Calculated properties

As measured, AlP (F-43m) has a bulk modulus of 95 GPa. Calculations on rock-salt aluminum phosphide in #225 with DFT-PBEsol yield a bulk modulus B of 110 GPa.
With DFT-r2SCAN, we obtain for K2O6BrCl in #160 an ω_max(Γ) of the simulation cell of 942.2 1/cm and an alloy formation enthalpy from the R3m parent compounds KO3Br and KO3Cl of 6.955 meV per atom.
Calculations on MgZnGeSiN4 in #1 with DFT-PBE yield a volume per atom of 11.3 A^3/atom.
With DFT-r2SCAN, we obtain for Hf replacing Pa (Hf_Pa) in Pa3Sb4 in #220 (sublattice concentration 1/12) a ΔE_sub of 0.70 eV.
Calculations on BiSb3S2Te4 in #8 with PET-OMAD-S (machine-learned potential) (remark: without LO-TO splitting) yield a highest Γ-point phonon frequency of 230 1/cm.
Calculations on Zr3Si3N8 in C2 with DFT-PBE yield a ΔEf of -1.09 eV/atom.
With DFT-r2SCAN, we obtain for the (100) surface of RuNi2Al3 in #65 (d_slab = 6.1 Å) an E_vac − EF of 4.85 eV.
With DFT-r2SCAN, we obtain for the (001) surface of MoCo2B4 in #71 (d_slab = 6.2 Å) an E_vac − EF of 5.08 eV.
Calculations on Pb4Hf2ZrSnO12 in #38 with DFT-PBEsol yield an ω_max(Γ) of the simulation cell of 810.8 1/cm.
Calculations on neutral antisite Pt on the Ni sublattice (Pt_Ni) (4-fold site) in Pt3Pd2Ni3Si4 in #6 (24-atom supercell) with DFT-PBE yield an average outward displacement of the defect's nearest neighbors of 0.074 Å and a maximum host-atom displacement of 0.113 Å.
With TPSS, we obtain for Hf replacing Ti (Hf_Ti) in TiMo in #221 (sublattice concentration 1/16) (remark: doubtful: it includes the strain energy of another functional's geometry) a ΔE_sub of 0.25 eV.
Calculations on NaBiZrTiO6 in #8 with PBEsol+U yield an electron effective mass m* of 1.73 m0.